Relaxed structures from a DFT study of Mg on Al's site at the As core of the 30° Shockley partial in AlAs (F-43m)

They can include metastable forms and reference structures, such as a clean host or a free molecule. Learned potentials proposed many of the starting structures, and made any amorphous part.

The defect in the dipole's cell (Al287As288Mg, charge +1), relaxed in r2SCAN:
576
Lattice="21.4726 -19.6914 0.9582 20.3661 19.6914 -0.876 0 0 16.0645" pbc="T T T"
As 12.513 9.424 -0.378
Al 14.848 10.23 -0.262
Al 28.768 10.237 -0.314
As 17.215 6.137 -0.206
As 24.182 6.131 -0.167
Al 19.535 6.948 -0.171
Al 26.486 6.958 -0.215
As 19.512 9.407 -0.19
As 26.463 9.407 -0.23
Al 21.831 10.222 -0.182
As 14.875 12.7 -0.244
As 21.834 12.681 -0.153
Al 17.21 13.507 -0.166
Al 24.148 13.5 -0.179
As 21.939 2.853 -0.082
Al 17.27 3.677 -0.136
Al 24.24 3.678 -0.098
As 17.272 15.971 -0.086
As 24.171 15.957 -0.108
Al 19.61 16.804 -0.058
Al 15.228 0.389 0.022
Al 22.067 0.398 0.045
As 13.022 -0.486 0.089
As 19.764 -0.418 0.058
As 17.59 -3.69 0.208
Al 19.897 -2.873 0.173
Al 13.024 -2.905 0.274
Al 26.891 -2.878 0.252
As 29.336 -6.959 0.392
As 31.69 -3.619 0.404
Al 10.747 -6.296 0.467
Al 31.666 -6.112 0.486
As 10.785 -3.893 0.478
As 8.405 -7.018 0.592
Al 6.107 -2.896 0.712
Al 34.045 -2.828 0.81
As 6.125 -0.425 0.83
Al 3.897 0.444 0.937
As 41.257 -0.422 1.038
Al 38.96 0.414 1.094
As 34.179 -0.368 1.161
As 4.234 2.885 1.195
Al 6.605 3.673 1.269
As 6.655 6.14 1.369
Al 34.542 3.768 1.469
As 34.588 6.208 1.507
Al 9.001 6.934 1.549
As 11.403 2.933 1.603
As 32.235 3.028 1.646
Al 11.345 10.254 1.611
As 13.717 6.16 1.703
Al 29.943 7.026 1.674
As 29.938 9.462 1.681
As 9.586 -0.622 1.78
Al 13.723 3.697 1.761
As 20.702 6.129 1.847
As 27.657 6.151 1.785
Al 23.015 6.946 1.841
Al 16.04 6.961 1.786
As 16.026 9.423 1.758
As 22.988 9.402 1.824
Al 18.351 10.23 1.815
Al 25.3 10.219 1.787
As 18.366 12.692 1.843
As 25.293 12.669 1.813
As 18.451 2.856 1.895
As 25.412 2.858 1.914
Al 20.763 3.672 1.914
Al 27.703 3.697 1.863
Al 20.69 13.509 1.864
As 20.74 15.97 1.943
Al 23.064 16.803 1.925
As 30.075 -0.436 1.981
As 16.298 -0.415 2.112
As 23.249 -0.427 2.063
Al 18.598 0.401 2.066
Al 25.54 0.405 2.05
Mg 11.856 0.468 2.135
As 18.757 -16.819 2.189
Al 21.079 -15.987 2.155
As 21.145 -13.529 2.239
Al 23.472 -12.712 2.25
As 21.077 -3.695 2.19
Al 16.429 -2.867 2.219
Al 23.389 -2.881 2.198
Al 16.535 -12.682 2.302
As 23.491 -10.251 2.282
As 16.535 -10.234 2.33
Al 18.849 -9.418 2.285
Al 25.82 -9.44 2.327
As 18.823 -6.964 2.272
As 25.809 -6.977 2.303
Al 21.138 -6.15 2.256
As 14.134 -3.703 2.319
As 28.091 -3.698 2.29
Al 30.408 -2.849 2.333
Al 32.204 0.676 2.302
Al 14.183 -6.152 2.354
Al 28.134 -6.16 2.376
Al 9.55 -2.994 2.392
As 30.493 -10.275 2.469
Al 11.895 -9.438 2.466
As 11.882 -6.999 2.499
As 32.84 -6.952 2.521
Al 7.236 -6.212 2.613
Al 35.183 -6.166 2.714
As 7.247 -3.772 2.669
Al 7.505 0.378 2.712
As 35.241 -3.698 2.792
Al 37.597 -2.889 2.888
As 2.836 -0.424 2.959
Al 0.551 0.418 3.007
As 37.808 -0.431 3.081
Al 35.518 0.388 3.155
As 7.816 2.805 3.257
As 35.667 2.862 3.423
Al 33.434 7.011 3.535
Al 10.189 3.606 3.564
As 10.17 6.093 3.597
As 12.512 9.415 3.641
Al 31.136 3.838 3.689
As 31.105 6.263 3.668
Al 12.506 6.933 3.688
Al 28.776 10.253 3.705
As 14.92 2.839 3.812
As 28.889 2.864 3.849
As 17.206 6.126 3.81
As 24.188 6.136 3.848
Al 19.528 6.943 3.847
Al 26.493 6.965 3.796
As 19.511 9.406 3.826
As 26.469 9.417 3.785
Al 14.846 10.225 3.755
Al 21.831 10.225 3.834
As 14.871 12.695 3.773
Al 24.162 13.51 3.836
As 21.945 2.856 3.932
Al 17.249 3.661 3.878
Al 24.246 3.68 3.914
As 21.844 12.687 3.864
Al 17.205 13.504 3.853
As 17.263 15.967 3.936
As 24.215 15.973 3.908
Al 28.992 0.393 4.025
Al 19.597 16.799 3.963
As 19.8 -0.421 4.069
As 26.699 -0.424 4.081
Al 15.075 0.382 4.113
Al 22.093 0.402 4.06
As 22.223 -16.813 4.155
Al 17.609 -15.986 4.211
Al 24.558 -15.987 4.169
As 17.609 -3.697 4.221
As 24.574 -3.701 4.225
Al 19.911 -2.875 4.191
As 17.674 -13.527 4.29
As 24.629 -13.526 4.26
Al 19.992 -12.703 4.255
Al 26.967 -12.717 4.325
As 20.004 -10.244 4.289
As 26.996 -10.248 4.347
Al 15.38 -9.421 4.35
Al 22.326 -9.429 4.286
As 15.357 -6.975 4.344
As 22.307 -6.97 4.271
Al 24.63 -6.16 4.297
Al 17.663 -6.149 4.282
Al 12.977 -2.899 4.349
Al 26.89 -2.875 4.264
As 12.798 -0.493 4.313
As 13.072 -10.246 4.44
As 29.343 -6.95 4.404
As 31.705 -3.593 4.394
Al 29.33 -9.431 4.453
Al 10.689 -6.136 4.49
Al 31.671 -6.092 4.493
As 10.647 -3.658 4.497
As 8.395 -6.994 4.61
Al 6.177 -2.904 4.719
Al 34.086 -2.864 4.802
As 6.428 -0.439 4.809
Al 4.095 0.408 4.934
Al 32.291 0.675 4.901
As 41.222 -0.428 5.071
Al 38.941 0.417 5.12
As 34.43 -0.446 5.197
As 4.266 2.867 5.203
Al 6.622 3.664 5.255
As 6.662 6.134 5.374
Al 34.579 3.775 5.452
As 34.602 6.214 5.519
Al 9 6.939 5.564
Al 11.344 10.256 5.624
As 11.392 2.767 5.683
As 32.294 3.005 5.661
As 13.69 6.11 5.723
Al 29.944 7.026 5.689
As 29.938 9.462 5.701
Al 13.729 3.636 5.795
Al 27.708 3.696 5.835
As 27.658 6.151 5.796
Al 16.022 6.935 5.801
As 16.015 9.403 5.774
As 22.989 9.404 5.839
Al 18.343 10.219 5.83
Al 25.302 10.22 5.802
As 25.294 12.671 5.834
As 18.456 2.858 5.904
As 25.416 2.859 5.927
Al 20.767 3.676 5.924
As 20.705 6.132 5.861
Al 23.017 6.949 5.853
As 18.364 12.683 5.859
Al 20.689 13.506 5.878
Al 23.066 16.807 5.93
As 30.307 -0.358 6.029
As 20.743 15.968 5.954
As 16.354 -0.427 6.078
As 23.254 -0.424 6.092
Al 18.636 0.405 6.059
Al 25.547 0.406 6.07
As 18.753 -16.816 6.2
Al 21.076 -15.983 6.171
As 21.082 -3.693 6.212
Al 16.445 -2.881 6.224
Al 23.394 -2.879 6.215
As 21.145 -13.524 6.254
Al 16.545 -12.676 6.313
Al 23.47 -12.701 6.266
As 23.495 -10.241 6.297
Al 18.853 -9.416 6.303
Al 25.824 -9.43 6.343
As 18.826 -6.962 6.293
As 25.822 -6.964 6.317
Al 21.141 -6.149 6.274
As 14.159 -3.747 6.32
As 28.125 -3.671 6.295
Al 30.447 -2.806 6.327
Al 11.7 0.368 6.309
As 16.539 -10.229 6.35
Al 11.895 -9.445 6.446
As 11.885 -7.007 6.444
Al 14.196 -6.186 6.365
Al 28.149 -6.142 6.386
As 30.492 -10.273 6.486
As 32.837 -6.95 6.531
Al 7.239 -6.215 6.642
Al 9.549 -3.012 6.631
Al 35.183 -6.181 6.737
As 7.237 -3.772 6.723
As 35.242 -3.714 6.817
Al 37.595 -2.893 6.913
As 2.862 -0.417 6.911
Al 7.379 0.428 6.949
Al 0.569 0.419 6.989
As 37.817 -0.433 7.135
Al 35.557 0.449 7.176
As 9.556 -0.608 7.266
As 7.781 2.853 7.292
As 35.69 2.897 7.434
Al 33.436 7.025 7.538
Al 10.173 3.594 7.615
Al 31.116 3.794 7.648
As 10.171 6.08 7.603
As 31.121 6.228 7.675
Al 12.505 6.929 7.705
As 12.51 9.411 7.654
Al 28.769 10.238 7.724
As 14.962 2.85 7.838
As 17.212 6.137 7.825
Al 26.488 6.958 7.807
As 19.51 9.408 7.843
As 26.464 9.408 7.801
Al 14.847 10.218 7.774
Al 21.83 10.223 7.85
As 14.874 12.689 7.795
As 21.942 2.855 7.947
As 28.866 2.895 7.859
Al 17.277 3.679 7.893
Al 24.244 3.68 7.923
As 24.183 6.134 7.864
Al 19.533 6.949 7.861
As 21.834 12.682 7.881
Al 17.209 13.501 7.87
Al 24.149 13.5 7.853
As 24.173 15.957 7.926
Al 29.048 0.452 7.976
As 17.272 15.966 7.955
Al 19.611 16.801 7.981
As 19.78 -0.418 8.098
As 26.765 -0.415 8.081
Al 15.246 0.407 8.084
Al 22.081 0.401 8.082
As 22.229 -16.813 8.165
Al 17.638 -15.975 8.23
Al 24.567 -15.989 8.173
As 17.602 -3.693 8.244
As 24.593 -3.691 8.238
Al 19.908 -2.873 8.209
As 13.005 -0.468 8.213
As 17.683 -13.52 8.306
As 24.63 -13.528 8.268
Al 20 -12.698 8.272
Al 26.969 -12.727 8.335
As 20.012 -10.241 8.304
Al 22.332 -9.424 8.303
As 22.318 -6.965 8.286
Al 24.64 -6.152 8.31
Al 17.659 -6.148 8.302
Al 13.026 -2.929 8.331
Al 26.913 -2.872 8.268
As 26.995 -10.255 8.361
Al 15.375 -9.424 8.37
As 15.35 -6.977 8.374
As 29.338 -6.954 8.42
As 31.687 -3.612 8.408
As 13.054 -10.222 8.455
Al 29.327 -9.436 8.47
Al 10.749 -6.304 8.5
Al 31.667 -6.111 8.509
As 10.783 -3.897 8.509
As 8.405 -7.016 8.629
Al 6.109 -2.901 8.741
Al 34.051 -2.903 8.809
As 6.152 -0.429 8.874
Al 3.914 0.44 8.979
As 34.323 -0.431 9.132
As 41.269 -0.425 9.089
Al 38.979 0.417 9.146
As 4.237 2.884 9.229
Al 6.604 3.677 9.296
As 6.653 6.141 9.4
Al 34.607 3.785 9.462
As 34.596 6.216 9.527
Al 32.257 0.669 9.553
Al 9.002 6.922 9.581
Al 11.344 10.247 9.641
As 11.436 2.814 9.689
As 32.28 3.044 9.675
As 13.703 6.131 9.738
Al 29.952 7.01 9.698
As 29.943 9.45 9.716
As 9.598 -0.617 9.796
Al 13.761 3.667 9.812
As 27.659 6.158 9.812
Al 16.033 6.945 9.821
As 16.019 9.41 9.795
Al 18.347 10.222 9.849
Al 25.303 10.224 9.817
As 25.3 12.677 9.845
As 18.455 2.858 9.926
As 25.412 2.86 9.939
Al 20.767 3.676 9.942
Al 27.692 3.709 9.859
As 20.703 6.133 9.877
Al 23.015 6.951 9.869
As 22.99 9.406 9.855
As 18.364 12.685 9.879
Al 20.689 13.505 9.899
As 20.741 15.966 9.98
Al 23.065 16.802 9.961
As 16.316 -0.419 10.147
As 23.28 -0.422 10.092
As 30.194 -0.409 10.084
Al 11.79 0.401 10.115
Al 18.614 0.406 10.098
Al 25.575 0.409 10.068
As 18.765 -16.815 10.223
Al 21.088 -15.984 10.189
As 21.092 -3.693 10.222
Al 23.404 -2.878 10.227
As 21.147 -13.525 10.272
Al 16.549 -12.682 10.327
Al 23.474 -12.707 10.281
As 23.495 -10.245 10.313
Al 18.856 -9.419 10.316
As 18.832 -6.965 10.304
As 25.818 -6.966 10.333
Al 21.147 -6.149 10.287
As 28.115 -3.677 10.317
Al 16.443 -2.874 10.252
As 16.542 -10.237 10.362
Al 25.822 -9.433 10.357
Al 14.188 -6.167 10.39
Al 28.145 -6.149 10.403
As 14.147 -3.713 10.358
Al 9.572 -3.016 10.437
Al 30.45 -2.874 10.369
As 30.492 -10.284 10.499
Al 11.897 -9.444 10.496
As 11.884 -7.003 10.533
As 32.835 -6.957 10.549
Al 7.243 -6.203 10.646
As 7.257 -3.755 10.701
Al 35.179 -6.178 10.751
As 35.229 -3.701 10.831
Al 7.5 0.41 10.767
Al 37.588 -2.896 10.923
As 2.84 -0.425 10.997
As 37.763 -0.427 11.121
Al 0.554 0.418 11.051
Al 35.5 0.466 11.178
As 7.819 2.822 11.292
As 35.676 2.906 11.458
Al 10.196 3.582 11.639
As 10.178 6.072 11.618
Al 33.444 7.001 11.563
Al 31.085 3.797 11.709
As 31.119 6.224 11.695
Al 12.509 6.928 11.726
As 12.511 9.41 11.672
Al 28.777 10.253 11.733
As 17.208 6.129 11.845
Al 26.489 6.97 11.824
As 26.47 9.421 11.816
Al 14.844 10.224 11.791
As 14.866 12.698 11.813
As 14.941 2.851 11.863
As 28.842 2.894 11.882
Al 17.269 3.668 11.917
Al 24.242 3.686 11.938
As 24.186 6.139 11.877
Al 19.531 6.945 11.879
As 19.513 9.406 11.859
Al 21.833 10.226 11.867
As 21.847 12.687 11.896
Al 17.202 13.503 11.886
Al 24.165 13.511 11.87
As 24.22 15.974 11.941
As 21.944 2.857 11.96
As 17.255 15.969 11.971
Al 19.592 16.799 11.996
As 19.813 -0.423 12.092
As 26.73 -0.424 12.109
Al 15.082 0.4 12.119
Al 22.101 0.404 12.079
Al 28.995 0.459 12.066
As 22.223 -16.813 12.192
Al 17.636 -15.974 12.248
Al 24.559 -15.986 12.203
Al 19.918 -2.878 12.22
As 12.743 -0.425 12.238
As 17.676 -13.519 12.326
As 24.626 -13.526 12.292
Al 19.997 -12.699 12.289
As 20.007 -10.241 12.322
Al 22.329 -9.426 12.319
As 22.313 -6.966 12.304
Al 17.668 -6.155 12.313
Al 24.636 -6.157 12.329
As 17.616 -3.702 12.253
As 24.586 -3.695 12.258
Al 12.963 -2.879 12.35
Al 26.905 -2.881 12.297
Al 26.962 -12.716 12.356
As 26.992 -10.247 12.377
Al 15.382 -9.433 12.381
As 15.363 -6.988 12.375
As 29.335 -6.953 12.435
As 31.687 -3.621 12.445
As 13.071 -10.257 12.471
Al 29.325 -9.433 12.479
Al 10.694 -6.14 12.526
Al 31.667 -6.121 12.531
As 10.648 -3.656 12.543
As 8.398 -6.991 12.642
Al 6.18 -2.897 12.757
Al 34.049 -2.894 12.839
As 6.432 -0.432 12.847
Al 4.096 0.411 12.967
As 41.191 -0.426 13.101
As 34.298 -0.418 13.16
Al 38.905 0.421 13.164
As 4.265 2.869 13.236
Al 6.618 3.671 13.301
As 6.661 6.14 13.402
Al 34.598 3.782 13.508
As 34.592 6.215 13.561
Al 8.998 6.95 13.579
Al 32.246 0.671 13.707
As 11.389 2.783 13.735
As 32.268 3.049 13.714
Al 29.943 7.017 13.718
As 29.939 9.453 13.724
Al 11.345 10.255 13.656
Al 13.732 3.641 13.845
As 13.691 6.114 13.76
As 27.651 6.161 13.827
Al 16.024 6.937 13.838
As 16.016 9.405 13.807
Al 25.302 10.219 13.835
As 18.462 2.859 13.941
Al 27.675 3.714 13.894
As 20.707 6.132 13.893
Al 23.018 6.949 13.886
As 22.99 9.403 13.871
Al 18.345 10.22 13.863
As 18.364 12.684 13.889
As 25.295 12.67 13.867
Al 20.689 13.505 13.909
As 25.396 2.859 13.955
Al 20.772 3.676 13.958
As 20.743 15.967 13.983
Al 23.066 16.807 13.961
As 16.354 -0.425 14.081
As 23.24 -0.427 14.111
As 30.169 -0.42 14.111
Al 18.636 0.405 14.072
Al 25.527 0.407 14.091
As 18.747 -16.816 14.244
Al 21.074 -15.983 14.208
As 21.08 -3.695 14.244
Al 16.438 -2.879 14.245
Al 23.392 -2.881 14.247
As 21.141 -13.525 14.289
Al 23.467 -12.703 14.3
As 23.492 -10.243 14.33
Al 18.851 -9.418 14.337
As 18.824 -6.964 14.327
Al 21.14 -6.151 14.307
As 14.15 -3.735 14.322
As 28.108 -3.684 14.341
Al 11.669 0.377 14.338
Al 16.544 -12.679 14.352
As 16.535 -10.232 14.386
Al 25.822 -9.435 14.378
As 25.815 -6.969 14.352
Al 14.193 -6.178 14.38
Al 28.143 -6.156 14.426
Al 30.442 -2.882 14.407
As 30.491 -10.265 14.506
Al 11.895 -9.449 14.478
As 11.886 -7.01 14.477
As 32.836 -6.952 14.57
Al 7.238 -6.213 14.675
Al 9.541 -2.999 14.68
Al 35.176 -6.161 14.771
As 7.235 -3.771 14.757
As 35.218 -3.684 14.864
Al 37.579 -2.888 14.945
As 2.849 -0.416 14.933
Al 0.558 0.42 15.01
Al 7.38 0.437 14.991
As 37.729 -0.422 15.156
As 9.54 -0.608 15.316
Al 35.447 0.451 15.276
As 7.784 2.865 15.325
As 35.663 2.897 15.495
As 10.161 6.131 15.614
Al 33.428 7.024 15.592
Al 10.168 3.659 15.653
As 31.106 6.238 15.71
Al 12.505 6.945 15.739
Al 31.077 3.808 15.755
As 14.959 2.847 15.877
As 28.832 2.891 15.893
As 26.684 -0.426 16.107
Al 28.947 0.449 16.072
As 22.227 -16.814 16.197
Al 24.564 -15.988 16.207
Al 17.618 -15.979 16.271
As 17.673 -13.523 16.345
As 24.63 -13.528 16.299
Al 19.993 -12.702 16.307
As 20.006 -10.245 16.339
Al 22.327 -9.429 16.337
As 22.31 -6.971 16.32
Al 24.63 -6.16 16.347
Al 17.652 -6.144 16.332
As 24.576 -3.7 16.273
Al 26.97 -12.728 16.369
As 26.995 -10.257 16.394
Al 15.369 -9.416 16.402
As 15.341 -6.967 16.399
As 13.05 -10.223 16.49
Al 29.327 -9.44 16.5
